Calculated properties

ordered Zr0.5Ti0.5SiO4 (space group Cm)
functional: PBEsol+DMFT
max. long-lived d moment (PM state): 0.049 μ_B
largest equal-time local magnetic moment of any d shell: 1.173 μ_B

AgLa2Pt3Si4 (space group P-4m2)
functional: vdW-DF3-opt2
heat of formation: -0.97 eV atom⁻¹